Computed values

When HfPtS4 in No. 164 is calculated with HSE06+D3(BJ), the calculated smallest direct gap is 2.140 eV.